DFT results

At the DFT (PBEsol) level, YPd4Sb2 (P42/mnm) shows a N(E) within ~0.4 eV of EF of 0.500 states/eV per atom.
According to rMS-RPBEl, Mg substituting for Bi (site 2 of 2) in Pd3Bi (Pmma) (1 in 8) has a N(E) within ~0.4 eV of EF of 0.546 states/eV per atom.
According to r2SCAN+SOC, LaYSc2Zn2In2 (P-4m2, #115) has a N(E) within ~0.4 eV of EF of 0.721 states/eV per atom.
According to HSE06 hybrid DFT, neutral silicon on the germanium site in TaWGeSi3 (P4mm, #99) (calculated in a cell of 24 atoms) has a N(E) within ~0.4 eV of EF of 0.188 states/eV per atom.
At the r2SCAN-L level, iridium substituting for cobalt (site 1 of 3) in RhCo7 (P-6m2, #187) (1 out of 21) shows a N(E) within ~0.4 eV of EF of 0.981 states/eV per atom, a degree of spin polarisation around EF of -42.48 %, a total magnetization of the cell of 36.57 μ_B and a maximum local spin moment of 1.748 μ_B.
According to BEEF-vdW, arsenic substituting for silicon (site 4 of 11) in Si11C (P3m1, #156) (x_As = 9.09%) has a N(E) within ~0.4 eV of EF of 0.266 states/eV per atom.
At the r2SCAN meta-GGA level, Mn substituting for Fe (next to 3 Co, 6 Fe and 3 Ni) in Fe2Co5Ni3 (P3m1) (16.7% Mn) shows a N(E) within ~0.4 eV of EF of 0.936 states/eV per atom, a degree of spin polarisation around EF of -68.69 %, a total magnetization of the cell of 48.56 μ_B and a maximum local spin moment of 3.135 μ_B.
According to HISS, gold substituting for platinum (next to 4 Ge, 3 Pd and 3 Pt) in PdPt2NiGe2 (P3m1, #156) (1 out of 12) has a N(E) within ~0.4 eV of EF of 0.223 states/eV per atom.
According to r2SCAN meta-GGA, Ti5Pt3 (Cmmm, #65) has a N(E) within ~0.4 eV of EF of 1.151 states/eV per atom.
At the r2SCAN meta-GGA level, neutral zinc on the copper site (site 1 of 3) in Sc3Cu2Zn (P-3m1, #164) (calculated in a cell of 36 atoms) shows a N(E) within ~0.4 eV of EF of 0.732 states/eV per atom.
According to GAM, a neutral vacant tin site (site 5 of 5) in Sn5Si2Ge7 (R3m, #160) (calculated in a cell of 42 atoms) (remark: doubtful: a label or description may not fit the structure that was computed) has a N(E) within ~0.4 eV of EF of 0.201 states/eV per atom.
At the DFT (PBEsol) level, IrIn5 (Pmma) shows a N(E) within ~0.4 eV of EF of 0.346 states/eV per atom.